DFT results

Q: What does PET-OMat-S (machine-learned potential) give for Mo4CoP (space group I422)?
A: The second-order elastic constant C44 is 110.0 GPa, the Voigt-Reuss-Hill Poisson ratio ν_VRH is 0.332, the vL (polycrystal) is 6.308 km/s, the polycrystalline shear wave velocity is 3.164 km/s and the Debye temperature derived from elastic moduli is 438.1 K.

Task: estimate the MACE-MPA-0 (machine-learned potential) result for TaCoIr2 (space group I-4m2).
Answer: second-order elastic constant C44 176.0 GPa, Voigt-Reuss-Hill Poisson ratio ν_VRH 0.278, vL (polycrystal) 5.083 km/s, polycrystalline shear wave velocity 2.817 km/s and Debye temperature derived from elastic moduli 384.9 K

Task: estimate the PBEsol result for YPt4In (space group F-43m).
Answer: density of states N(E) averaged over approximately EF ± 0.2 eV 0.571 states/eV per atom, isotropic shear modulus μ (Hill approximation) 66.91 GPa, polycrystalline Young's modulus (Hill) 179.2 GPa, second-order elastic constant C11 246.9 GPa, second-order elastic constant C12 154.8 GPa and second-order elastic constant C44 85.98 GPa

Q: What does BEEF-vdW give for Hg3Zn2Te5 (space group I-4m2) (+1.2% uniaxial strain along [001])?
A: The theoretical band-gap energy is 0.00 eV.

Q: What does r²SCAN+D3(BJ)-ATM give for In2AlGaSe6 (space group P1) (at 8 GPa)?
A: The V/N is 23.0 Å³/atom.

Task: estimate the LDA result for CsCuS (space group Cmcm) (+2.4% uniaxial strain along [010]).
Answer: theoretical direct band gap 1.541 eV

Task: estimate the PBEsol result for Hf4GeSn3 (space group P-43m).
Answer: theoretical band-gap energy 0.00 eV

Task: estimate the v2-sregTM result for Gd3RbTl2S6 (space group C2/m).
Answer: maximum atom-resolved spin moment 6.793 μ_B

Q: What does vdW-DF2 give for Mg5CdTeS2Se3 (space group Pmm2)?
A: The V/N is 22.7 Å³/atom.

Q: What does HSE06 give for Cs2TlVSe4 (space group I-42m) (-2.25% uniaxial strain along [110], other dimensions held)?
A: The theoretical band-gap energy is 2.57 eV.

Task: estimate the r²SCAN+D3(BJ) result for ZnSiGeO5 (space group C2/c).
Answer: mean clamped-ion dielectric constant 3.394 and direction-averaged n(0) 1.842

Q: What does MACE-MPA-0 (machine-learned potential) give for NaLiCoSnO4 (space group P2/m) (remark: doubtful: the cell and its end members may not have kept one structure)?
A: The ΔH_mix relative to Na2CoSnO4 (P2/m) and Li2CoSnO4 (P2/m) is 33.24 meV per atom.